Simulation summary

With r2SCAN meta-GGA, we obtain for the Mn₈Ge (1 1 3) surface [Fmmm, orthorhombic] a specific surface energy of 1.59 J/m2.
With Boltzmann equation in the hybrid HSE06, we obtain for Li2BaGeSe4 [I-42m] a relative coherence contribution to the lattice thermal conductivity at 300 K (BTE, HSE06) of 5.53 %, a highest-to-lowest directional ratio of lattice thermal conductivity κl at 300 K obtained by solving the BTE with HSE06 of 1.20, a HSE06-BTE phonon thermal conductivity at 300 K, minimised over all directions of 1.83 W/m·K, an average phonon broadening relative to mode frequency at 300 K from the BTE with the HSE06 hybrid functional of 2.61 % and an average lattice thermal conductivity at 300 K (HSE06) of 2.07 W/m·K.
With linear response in r2SCAN, we obtain for Sc₄P₃S [Cmmm, orthorhombic] an EPC constant λ of 0.18.
Calculations on the AgMgY (213̄1) surface [P6̄2m, hexagonal] with r2SCAN meta-GGA yield a specific surface energy of 1.11 J/m2.